Q: What does r2SCAN+rVV10 give for MoZn4In8Sn3Sb15O (Pm)?
A: The ρ_calc is 5.80 g/cm3, the decomposition energy ΔE_d (compound minus competing phases) is 135 meV atom⁻¹, the cohesive energy is 2.89 eV per atom and the DOS at E_F is 0.08 per eV per atom.

Task: estimate the HSE06, with the vacuum from r2SCAN+rVV10 result for the (010) surface of RbNbTeO6 (Imma).
Answer: E_vac − E_CBM (HSE06, most stable face) 3.53 eV